First-principles data

Formula	Symmetry	Case	Theory	Remark	Result
AgAl	R3̄m	uniaxial strain ∥ [0001]: +2.4%	AM05	-	volume 16.4 Å³/atom
SrMnO3	Pm-3m	-	GGA-PBEsol	-	net moment 0.00 μB/atom
Na2CsS3	Amm2	-	PW91	-	mean electron mass 0.51 m_e
IrCo₂	Immm	+1.5% biaxial strain parallel to (010)	PET-OMat-S (machine-learned potential)	-	volume 12.2 Å³/atom
Ba₂SrTi₃O₉	Cmmm	+2% biaxial strain parallel to (001)	r²SCAN	-	lattice constant a 5.731 Å; lattice constant b 17.17 Å; lattice constant c 3.917 Å; density 5.598 g/cm³; mean distance to the nearest neighbour 2.153 Å; shortest distance from Ba to its first shell of neighbours 2.814 Å
MnSe	Fm-3m	-	GGA-PBE	not the ground state	density of states within about 0.2 eV of the Fermi level 0.490 states/eV per atom; mean Fermi velocity 5.148 10⁵ m/s; spin polarisation near the Fermi level -1.17 %; shear modulus (Hill average) 33.45 GPa; Young's modulus (Hill average) 82.94 GPa; elastic constant C11 103.7 GPa
ordered Ge₀.₅Si₂.₅C	R3m	biaxially strained by +2% in the (0001) plane, cell otherwise fixed	GGA-PBEsol	doubtful	energy relative to the unstrained cell 5.521 meV/atom
Ga₃V₃N₈	P6̄	uniaxial strain ∥ [112̄0]: +1.6%	GGA-PBEsol	-	energy relative to the unstrained cell 1.147 meV/atom; uniaxial stress, positive in tension 1.819 GPa; density of states within about 0.4 eV of the Fermi level 0.152 states/eV per atom
In2CS	P3m1	-	GGA-PBE	-	energy of formation 0.23 eV/atom
WSTe	P6̄m2	+2.4% biaxial strain parallel to (0001)	PBE+D3(BJ)	-	energy relative to the unstrained cell 15.29 meV/atom; mean in-plane stress, positive in tension 4.839 GPa
TaPtS₄	-	isolated sheet, both in-plane lattice constants changed by +1.5%	GGA-PBE	-	work function 5.26 eV
ScCu₂	I4/mmm	-1.6% biaxial strain parallel to (001)	PET-MAD-S 1.6 (machine-learned potential)	-	energy relative to the unstrained cell 3.353 meV/atom; mean in-plane stress, positive in tension -2.265 GPa